Simulation summary

| Compound | Space group | Functional | Result | experiment |
|---|---|---|---|---|
| Cu1 Fe4 Li3 O12 | Immm | r2SCAN meta-GGA | mass density 4.67 g/cm^3; formation energy with respect to competing phases 87 meV/atom; cohesive energy (E_coh) 4.45 eV per atom; electronic DOS g(EF) 0.16 per eV per atom | - |
| Ag2 Cu1 Mn1 O4 | C2/m | DFT (PBE) | mass density 6.60 g/cm^3; formation energy with respect to competing phases -2 meV/atom; cohesive energy (E_coh) 3.95 eV per atom | - |
| KCr2O3 | R-3m | r2SCAN meta-GGA | mass density 4.50 g/cm^3; cohesive energy (E_coh) 4.79 eV per atom; electronic DOS g(EF) 0.031 per eV per atom | - |
| barium thorate (BaThO3) | Imma | r2SCAN meta-GGA | mass density 7.56 g/cm^3; cohesive energy (E_coh) 6.92 eV per atom | BaThO3 (phase not stated): density = 7.66 g/cm³ (given as specific gravity) |
| B2 C1 Ir2 La1 | I4/mmm | DFT (PBE) | mass density 11.64 g/cm^3; formation energy with respect to competing phases 63 meV/atom; cohesive energy (E_coh) 7.10 eV per atom; electronic DOS g(EF) 0.39 per eV per atom | - |
| Ag3 Cl1 S1 | R3 | r2SCAN meta-GGA | mass density 6.01 g/cm^3; formation energy with respect to competing phases 17 meV/atom; cohesive energy (E_coh) 2.89 eV per atom | - |
| Cl1 O7 Rb2 | P21/m | r2SCAN meta-GGA | mass density 2.87 g/cm^3; formation energy with respect to competing phases 43 meV/atom; cohesive energy (E_coh) 2.97 eV per atom | - |
| Be2 Cu5 Si5 Y3 | Imm2 | DFT (PBE) | mass density 5.37 g/cm^3; formation energy with respect to competing phases 32 meV/atom; cohesive energy (E_coh) 4.56 eV per atom; electronic DOS g(EF) 0.25 per eV per atom | - |
| H12 K3 Na1 O20 S4 | Pc | r²SCAN+rVV10 | mass density 2.21 g/cm^3; formation energy with respect to competing phases 35 meV/atom; cohesive energy (E_coh) 4.00 eV per atom | - |
| Al1 Cl4 Hg3 | P-1 | r²SCAN+D4 | mass density 5.87 g/cm^3; formation energy with respect to competing phases 2 meV/atom | - |
| Cl6 Cr1 Cu1 Rb2 | Fm-3m | r²SCAN+U | mass density 3.52 g/cm^3 | - |
| manganese(II) oxide (MnO) | P42/mnm | r2SCAN meta-GGA | mass density 4.35 g/cm^3; formation energy with respect to competing phases 43 meV/atom; cohesive energy (E_coh) 4.90 eV per atom | MnO (Fm-3m): density = 5.43 g/cm³ (293 K), cohesive energy = 219 kcal/mol, or 4.75 eV per atom (six-coordinate structure) |